Relaxed structures from a DFT study of Ta(NMe2)5 adsorbed on Si(111), with one Cl on each top Si atom

They can include metastable forms and reference structures, such as a clean host or a free molecule. Learned potentials proposed many of the starting structures, and made any amorphous part.

A slab (C10Cl9H39N5Si54Ta), relaxed in r2SCAN+rVV10 with the first 27 atoms held:
118
Lattice="11.531 0 0 -5.7655 9.9862 0 0 0 35" pbc="T T F"
H 1.921 1.11 5
H 5.765 1.11 5
H 9.609 1.11 5
H 0 4.439 5
H 3.843 4.439 5
H 7.687 4.439 5
H -1.922 7.767 5
H 1.921 7.767 5
H 5.765 7.767 5
Si 1.922 1.11 6.495
Si 5.766 1.11 6.495
Si 9.609 1.11 6.495
Si 0 4.438 6.495
Si 3.844 4.438 6.495
Si 7.687 4.438 6.495
Si -1.922 7.767 6.495
Si 1.922 7.767 6.495
Si 5.766 7.767 6.495
Si 0 0 7.28
Si 3.844 0 7.28
Si 7.687 0 7.28
Si -1.922 3.329 7.28
Si 1.922 3.329 7.28
Si 5.766 3.329 7.28
Si -3.844 6.657 7.28
Si 0 6.657 7.28
Si 3.844 6.657 7.28
Si 0 0 9.629
Si 7.688 -0.001 9.63
Si -1.922 3.329 9.628
Si 1.922 3.329 9.628
Si 5.768 3.33 9.628
Si -3.845 6.657 9.628
Si -0.003 6.657 9.628
Si 3.844 6.658 9.63
Si -1.922 9.984 9.628
Si 0 2.219 10.413
Si 3.847 2.218 10.405
Si 7.689 2.218 10.417
Si -1.923 5.547 10.417
Si 1.92 5.549 10.412
Si 5.766 5.548 10.417
Si -3.844 8.875 10.416
Si 0 8.875 10.416
Si 3.845 8.877 10.419
Si 0.001 2.219 12.768
Si 3.848 2.218 12.756
Si 7.69 2.218 12.774
Si -1.925 5.546 12.774
Si 5.765 5.548 12.774
Si 1.919 5.55 12.766
Si -3.844 8.874 12.772
Si 0 8.875 12.772
Si 3.845 8.877 12.776
Si 1.928 1.112 13.525
Si 5.767 1.109 13.537
Si 9.614 1.11 13.547
Si 0 4.438 13.538
Si 3.84 4.434 13.525
Si 7.685 4.436 13.548
Si -1.922 7.765 13.543
Si 1.923 7.768 13.544
Si 5.766 7.766 13.549
Cl 1.95 1.124 15.585
Cl 5.768 1.107 15.602
Cl 9.628 1.118 15.611
Cl -0.004 4.441 15.604
Cl 3.821 4.42 15.585
Cl 7.674 4.429 15.612
Cl -1.923 7.76 15.606
Cl 1.923 7.769 15.607
Cl 5.769 7.766 15.614
H 1.814 5.57 17.645
H -1.829 9.933 17.659
H 0.53 2.622 17.904
H 5.211 2.914 17.911
H 0.255 0.875 17.997
H 5.488 4.661 18.011
H 2.327 0.155 18.363
H 3.418 5.376 18.366
C 3.378 0.018 18.603
C 0.244 1.813 18.576
C 5.496 3.722 18.586
C 2.364 5.509 18.595
H -0.124 4.773 18.743
H 5.865 0.76 18.751
H -0.801 1.973 18.885
H 6.541 3.559 18.898
H 2.236 6.48 19.097
H -2.269 9.037 19.115
N 3.878 1.106 19.425
N 1.862 4.426 19.422
C 5.288 0.856 19.683
N 1.131 1.748 19.713
N 4.606 3.783 19.721
C 0.452 4.677 19.677
H 4.894 5.866 20.029
H -4.926 9.649 20.008
Ta 2.868 2.765 20.065
H 0.331 5.626 20.219
H -0.357 9.894 20.227
H 5.729 1.655 20.276
H 0.009 3.878 20.268
C 0.778 0.617 20.553
C 4.959 4.909 20.568
H -0.257 0.712 20.915
H 5.994 4.814 20.928
H 1.439 0.551 21.418
H 4.299 4.968 21.434
N 2.864 2.762 22.037
H 4.503 1.463 22.217
H 1.221 4.059 22.218
C 3.815 2.028 22.845
C 1.913 3.498 22.846
H 3.302 1.319 23.51
H 4.404 2.707 23.476
H 1.328 2.819 23.482
H 2.426 4.21 23.507

A slab (C10Cl9H39N5Si54Ta), relaxed in r2SCAN+rVV10 with the first 27 atoms held:
118
Lattice="11.531 0 0 -5.7655 9.9862 0 0 0 35" pbc="T T F"
H 1.921 1.11 5
H 5.765 1.11 5
H 9.609 1.11 5
H 0 4.439 5
H 3.843 4.439 5
H 7.687 4.439 5
H -1.922 7.767 5
H 1.921 7.767 5
H 5.765 7.767 5
Si 1.922 1.11 6.495
Si 5.766 1.11 6.495
Si 9.609 1.11 6.495
Si 0 4.438 6.495
Si 3.844 4.438 6.495
Si 7.687 4.438 6.495
Si -1.922 7.767 6.495
Si 1.922 7.767 6.495
Si 5.766 7.767 6.495
Si 0 0 7.28
Si 3.844 0 7.28
Si 7.687 0 7.28
Si -1.922 3.329 7.28
Si 1.922 3.329 7.28
Si 5.766 3.329 7.28
Si -3.844 6.657 7.28
Si 0 6.657 7.28
Si 3.844 6.657 7.28
Si 0 0 9.628
Si 3.844 0.001 9.629
Si 7.688 0.001 9.629
Si -1.922 3.329 9.628
Si 1.925 3.329 9.628
Si 5.766 3.329 9.629
Si -3.843 6.657 9.628
Si 0.001 6.658 9.629
Si 3.844 6.658 9.628
Si 0.003 2.221 10.408
Si 3.847 2.218 10.418
Si 7.689 2.22 10.415
Si -1.92 5.547 10.413
Si 1.923 5.547 10.414
Si 5.767 5.548 10.413
Si -3.843 8.876 10.411
Si 0.002 8.877 10.413
Si 3.845 8.876 10.414
Si 0.006 2.223 12.76
Si 3.848 2.218 12.775
Si 7.69 2.22 12.772
Si -1.919 5.547 12.768
Si 1.924 5.547 12.769
Si 5.767 5.549 12.768
Si -3.843 8.875 12.764
Si 0.001 8.876 12.768
Si 3.845 8.876 12.77
Si 1.923 1.106 13.531
Si 5.771 1.106 13.545
Si 9.618 1.112 13.528
Si 0.003 4.438 13.54
Si 3.847 4.439 13.539
Si 7.69 4.441 13.536
Si -1.921 7.766 13.533
Si 1.922 7.765 13.538
Si 5.768 7.767 13.541
Cl 1.913 1.097 15.596
Cl 5.779 1.099 15.613
Cl 9.643 1.121 15.592
Cl 0.005 4.436 15.605
Cl 3.849 4.446 15.603
Cl 7.688 4.451 15.602
Cl -1.926 7.77 15.596
Cl 1.91 7.762 15.604
Cl 5.766 7.769 15.605
H 3.701 2.156 17.492
H 7.693 2.307 17.553
H 2.278 9.862 17.603
H -0.505 9.254 17.979
H -0.195 7.571 18.436
H 2.364 0.387 18.517
C 3.958 2.481 18.509
H 4.917 3.001 18.461
H -1.837 8.224 18.526
C 7.774 2.298 18.647
C -0.777 8.471 18.688
C 2.319 9.913 18.698
H 3.194 3.214 18.813
H 8.834 2.448 18.899
H 9.14 0.045 18.983
H 7.205 3.137 19.045
H 1.954 8.967 19.097
N 7.289 1.04 19.191
N 4.023 1.345 19.402
C 2.735 0.699 19.506
H 1.976 1.375 19.93
N -0.524 8.885 20.057
H -2.971 9.801 20.142
Ta 5.725 0.856 20.393
H -0.323 6.924 20.822
H -1.975 7.545 20.8
H 3.59 3.192 21.02
H 4.658 4.611 20.962
C -0.925 7.835 20.965
N 5.63 2.744 21.163
C 4.508 3.62 21.417
H 7.063 4.27 21.424
H 1.948 8.856 21.432
H 7.679 2.622 21.646
C 6.819 3.271 21.814
H -0.822 8.159 21.999
N 6.329 0.238 22.226
C 1.579 9.206 22.397
H 4.37 3.788 22.496
H 6.678 3.373 22.9
H 1.205 8.33 22.948
H 2.433 9.603 22.965
H 5.075 1.463 23.373
C 5.787 0.647 23.501
H -0.5 9.804 24.006
H 6.581 0.984 24.184

A slab (C10Cl9H39N5Si54Ta), relaxed in r2SCAN+rVV10 with the first 27 atoms held:
118
Lattice="11.531 0 0 -5.7655 9.9862 0 0 0 35" pbc="T T F"
H 1.921 1.11 5
H 5.765 1.11 5
H 9.609 1.11 5
H 0 4.439 5
H 3.843 4.439 5
H 7.687 4.439 5
H -1.922 7.767 5
H 1.921 7.767 5
H 5.765 7.767 5
Si 1.922 1.11 6.495
Si 5.766 1.11 6.495
Si 9.609 1.11 6.495
Si 0 4.438 6.495
Si 3.844 4.438 6.495
Si 7.687 4.438 6.495
Si -1.922 7.767 6.495
Si 1.922 7.767 6.495
Si 5.766 7.767 6.495
Si 0 0 7.28
Si 3.844 0 7.28
Si 7.687 0 7.28
Si -1.922 3.329 7.28
Si 1.922 3.329 7.28
Si 5.766 3.329 7.28
Si -3.844 6.657 7.28
Si 0 6.657 7.28
Si 3.844 6.657 7.28
Si 7.686 0.002 9.63
Si -1.92 3.328 9.629
Si 1.924 3.327 9.628
Si 5.766 3.329 9.629
Si -3.843 6.656 9.629
Si 0 6.659 9.628
Si 3.845 6.659 9.627
Si -5.765 9.983 9.627
Si -1.92 9.984 9.628
Si 0.003 2.215 10.41
Si 3.846 2.216 10.414
Si 7.689 2.22 10.418
Si -1.92 5.548 10.414
Si 1.924 5.549 10.408
Si 5.766 5.547 10.415
Si -3.841 8.875 10.413
Si 0.002 8.877 10.42
Si 3.842 8.877 10.414
Si 0.004 2.212 12.764
Si 3.847 2.214 12.77
Si 7.69 2.223 12.776
Si -1.917 5.548 12.769
Si 1.925 5.549 12.759
Si 5.766 5.548 12.771
Si -3.84 8.875 12.767
Si 0.002 8.878 12.779
Si 3.841 8.879 12.769
Si 1.926 1.105 13.542
Si 5.771 1.112 13.55
Si 9.612 1.111 13.542
Si 0.009 4.431 13.521
Si 3.842 4.434 13.53
Si 7.691 4.445 13.542
Si -1.919 7.765 13.543
Si 1.924 7.763 13.544
Si 5.765 7.771 13.531
Cl 1.929 1.093 15.606
Cl 5.781 1.123 15.614
Cl 9.616 1.116 15.607
Cl 0.033 4.411 15.581
Cl 3.823 4.42 15.593
Cl 7.692 4.465 15.607
Cl -1.929 7.758 15.608
Cl 1.924 7.753 15.608
Cl 5.759 7.782 15.593
H 5.372 5.333 17.655
H 8.077 2.442 17.876
H -0.795 6.013 17.89
H -1.732 4.514 17.999
H 6.236 6.778 18.192
H 6.599 3.331 18.27
H -3.654 8.672 18.397
C -1.05 5.166 18.548
C 5.534 6.007 18.509
C 7.399 2.727 18.695
H -0.112 4.615 18.726
H 4.565 6.485 18.724
H -2.165 7.775 18.733
H 6.964 1.792 19.082
C -2.998 8.296 19.2
H 9.928 2.427 19.355
H 4.738 3.649 19.407
N 8.104 3.452 19.73
N 6.048 5.305 19.659
H -2.609 9.181 19.726
N -1.646 5.607 19.783
H 5.995 8.491 19.864
H -0.37 7.298 19.971
N -3.716 7.417 20.097
C 9.238 2.66 20.181
C 5.081 4.36 20.174
Ta 7.952 5.392 20.35
H 4.189 4.885 20.547
C -0.726 6.426 20.543
H 8.896 1.701 20.595
C 6.669 8.119 20.65
H 0.162 5.844 20.829
H -1.729 3.185 20.953
H 5.501 3.779 20.998
H -4.533 8.993 21.231
H 6.09 7.469 21.308
H -1.194 6.798 21.456
H 7.481 3.138 22.316
N 7.903 5.196 22.323
H -3.216 7.217 22.733
C 7.63 3.953 23.022
C -3.399 6.282 23.261
H 6.729 4.042 23.645
H 8.464 3.686 23.687
H -2.532 6.069 23.902
H 7.264 6.421 23.919

A slab (C10Cl9H39N5Si54Ta), relaxed in r2SCAN+rVV10 with the first 27 atoms held:
118
Lattice="11.531 0 0 -5.7655 9.9862 0 0 0 35" pbc="T T F"
H 1.921 1.11 5
H 5.765 1.11 5
H 9.609 1.11 5
H 0 4.439 5
H 3.843 4.439 5
H 7.687 4.439 5
H -1.922 7.767 5
H 1.921 7.767 5
H 5.765 7.767 5
Si 1.922 1.11 6.495
Si 5.766 1.11 6.495
Si 9.609 1.11 6.495
Si 0 4.438 6.495
Si 3.844 4.438 6.495
Si 7.687 4.438 6.495
Si -1.922 7.767 6.495
Si 1.922 7.767 6.495
Si 5.766 7.767 6.495
Si 0 0 7.28
Si 3.844 0 7.28
Si 7.687 0 7.28
Si -1.922 3.329 7.28
Si 1.922 3.329 7.28
Si 5.766 3.329 7.28
Si -3.844 6.657 7.28
Si 0 6.657 7.28
Si 3.844 6.657 7.28
Si 3.844 0.002 9.63
Si -1.922 3.328 9.628
Si 1.922 3.328 9.629
Si 5.766 3.328 9.63
Si -3.844 6.658 9.628
Si 0.002 6.659 9.628
Si 3.843 6.656 9.628
Si -5.764 9.984 9.628
Si 1.923 9.985 9.629
Si 0 2.216 10.413
Si 3.844 2.221 10.422
Si 7.688 2.216 10.415
Si -1.92 5.549 10.408
Si 1.923 5.546 10.415
Si 5.765 5.547 10.414
Si -3.841 8.876 10.417
Si 0 8.878 10.417
Si 3.846 8.875 10.415
Si -0.001 2.214 12.767
Si 3.844 2.223 12.78
Si 7.689 2.215 12.77
Si 1.921 5.545 12.77
Si 5.766 5.546 12.769
Si -1.919 5.551 12.76
Si -3.84 8.876 12.774
Si -0.001 8.88 12.773
Si 3.846 8.873 12.77
Si 1.921 1.109 13.544
Si 5.766 1.112 13.549
Si 9.61 1.104 13.545
Si -0.003 4.433 13.529
Si 7.693 4.437 13.524
Si -1.918 7.765 13.545
Si 1.922 7.766 13.532
Si 5.77 7.764 13.541
Si 3.845 4.444 13.551
Cl 1.914 1.111 15.608
Cl 5.763 1.123 15.613
Cl 9.61 1.091 15.608
Cl -0.023 4.419 15.59
Cl 7.703 4.44 15.585
Cl 3.847 4.469 15.616
Cl -1.911 7.757 15.608
Cl 1.93 7.761 15.594
Cl 5.778 7.759 15.606
H 3.599 2.347 17.677
H 4.022 8.405 17.813
H 1.622 4.904 17.873
H 6.034 5.834 18.012
H 0.816 6.477 17.988
H 6.799 4.241 18.147
H 5.06 3.042 18.388
C 1.058 5.555 18.541
H 2.53 7.731 18.482
C 4.1 2.591 18.625
H 1.494 2.617 18.661
C 6.542 5.157 18.701
C 3.495 8.152 18.745
H 0.094 5.07 18.766
H 6.097 8.107 18.909
H 7.498 5.617 18.998
H 4.279 1.635 19.141
H 3.329 9.1 19.279
N 3.28 3.478 19.433
C 1.987 2.837 19.621
N 4.27 7.227 19.553
N 1.812 5.829 19.74
N 5.711 4.86 19.842
C 5.556 7.849 19.832
H 2.116 1.874 20.136
Ta 3.751 5.338 20.145
H 0.9 7.718 20.073
H 6.56 2.938 20.154
H 1.319 3.46 20.212
H 6.19 7.194 20.427
H 5.406 8.789 20.382
C 1.092 6.763 20.585
C 6.363 3.879 20.69
H 0.113 6.352 20.872
H 7.335 4.256 21.043
H 1.654 6.978 21.495
H 5.749 3.647 21.561
N 3.69 5.296 22.114
H 2.52 3.555 22.219
H 4.85 7.028 22.365
C 2.986 4.287 22.878
C 4.35 6.267 22.963
H 3.673 3.752 23.549
H 2.201 4.739 23.501
H 5.101 5.783 23.604
H 3.628 6.77 23.621
